free-standing ZrO2(111) (cubic P-43m parent phase, thickness of 5 cation layers), H2O adsorbed on both faces, 2 per 45 Å² on each by r2SCAN+rVV10 (remark: not checked against measurements; the film left that phase as it relaxed, and what it became depends on the search) → excess stress per surface in the direction of the 7.22 Å cell edge (positive values tensile) 2.40 N/m, excess stress per surface transverse to the 7.22 Å cell edge (positive values tensile) 3.34 N/m, per-face excess shear stress magnitude along the 7.22 Å cell vector 0.90 N/m